Compound & System & Functional & Remark & Result \\
\hline
AlN (aluminum nitride) & oxygen–vacancy complex (O$_{N}$–V$_{N}$), in the q = -2 charge state & DFT-r2SCAN & such values missed their lab check, which had only other elements & ΔE$_{B}$(Al 2p) w.r.t. perfect bulk (initial-state approx., 1 atom, 1.1 Å from defect center) -1.73 eV; ΔE$_{B}$(Al 2p) w.r.t. perfect bulk (initial-state approx., 1 atom, 1.7 Å from defect center) -0.53 eV; ΔE$_{B}$(Al 2p) relative to the perfect crystal (initial state, mean of 2 atoms 2.4 Å from the defect centre) -1.39 eV; ΔE$_{B}$(Al 2p) relative to the perfect crystal (initial state, mean of 2 atoms 2.9 Å from the defect centre) -0.40 eV; ΔE$_{B}$(Al 2p) w.r.t. perfect bulk (initial-state approx., 1 atom, 3.4 Å from defect center) -1.40 eV; ΔE$_{B}$(Al 2p) w.r.t. perfect bulk (initial-state approx., 1 atom, 4.2 Å from defect center) -0.60 eV \\
α-alumina & carbon–chlorine complex (C$_{Al}$–Cl$_{O}$), in the q = +2 charge state & DFT-r2SCAN & such values missed their lab check, which had only other elements & ΔE$_{B}$(Al 2p) relative to the perfect crystal (initial state, mean of 2 atoms 2.8 Å from the defect centre) 1.15 eV; ΔE$_{B}$(Al 2p) w.r.t. perfect bulk (initial-state approx., 1 atom, 4.2 Å from defect center) 0.58 eV \\